First-principles data

At the PET-OMat-S+D3(BJ) (machine-learned potential) level, a (010)-oriented RhAsS surface in Pca21, No. 29 (t_film = 5.8 Å) shows a surface energy of 1.73 J/m². At the HISS level, a (001)-oriented Ta2Cr surface in I4/mmm, No. 139 (t_film = 14.5 Å) (remark: doubtful: it includes the strain energy of another functional's geometry) shows a surface energy of 2.50 J/m². According to DFT-HSE06, a (11-20)-oriented BaSrPtGe surface in R3m, No. 160 (t_film = 11.0 Å) (remark: doubtful: it includes the strain energy of another functional's geometry) has a surface energy of 0.59 J/m². According to r²SCAN+SOC, a (11-20)-oriented Au2SnSb surface in R-3m, No. 166 (t_film = 14.2 Å) (remark: doubtful: it includes the strain energy of another functional's geometry) has a surface energy of 0.67 J/m². At the r²SCAN+D3(BJ) level, a (110)-oriented full-Heusler Ba2AuSb surface (t_film = 8.6 Å) shows a surface energy of 0.63 J/m². At the DFT-HSE06 level, a (001)-oriented RuSnSe surface in P21/c, No. 14 (t_film = 8.8 Å) (remark: doubtful: it includes the strain energy of another functional's geometry) shows a surface energy of 0.62 J/m². According to r²SCAN+rVV10, the (110) surface of Fe5Ir in P4/mmm (7.9 Å film) has a surface energy of 2.90 J/m². At the DFT-HSE06 level, a (110)-oriented Sc4PtIn3 surface in P4/mmm, No. 123 (t_film = 4.6 Å) (remark: doubtful: it includes the strain energy of another functional's geometry) shows a surface energy of 1.03 J/m². According to DFT-HSE06, a (010)-oriented NbVSb4 surface in Cm, No. 8 (t_film = 3.6 Å) (remark: doubtful: it includes the strain energy of another functional's geometry) has a surface energy of 0.88 J/m². According to DFT-PBEsol, a (110)-oriented HfAuCuIn surface in F-43m, No. 216 (t_film = 6.9 Å) has a surface energy of 1.42 J/m². According to DFT-PBEsol, a (11-20)-oriented ScCuIn surface in P63/mmc, No. 194 (t_film = 4.5 Å) has a surface energy of 1.38 J/m². At the r²SCAN+D3(BJ) level, a (101)-oriented Ti5Rh4Pd surface in P4/mmm, No. 123 (t_film = 11.5 Å) shows a surface energy of 2.72 J/m². At the DFT-r2SCAN level, a (100)-oriented BaSr2Pd2 surface in Cmc21, No. 36 (t_film = 4.5 Å) shows a surface energy of 0.53 J/m². At the r²SCAN+rVV10 level, the (110) surface of PtNi2CuAl4 in P4mm (10.3 Å film) shows a surface energy of 1.65 J/m². According to DFT-HSE06, a (101)-oriented Co3Si surface in I4/mcm, No. 140 (t_film = 6.0 Å) (remark: doubtful: it includes the strain energy of another functional's geometry) has a surface energy of 1.58 J/m². At the DFT (LDA) level, the (010) surface of Hf3Ti2In in Cmmm (13.2 Å film) (remark: doubtful: it includes the strain energy of another functional's geometry) shows a surface energy of 2.37 J/m².